Calculated properties

| formula | symmetry | method | mixing enthalpy with respect to I4/mmm CsK₂Br₃ and I4/mmm CsK₂I₃ [meV per atom] |
|---|---|---|---|
| CsK₂I₂Br | Cmmm | r2SCAN+D4 | 21.45 |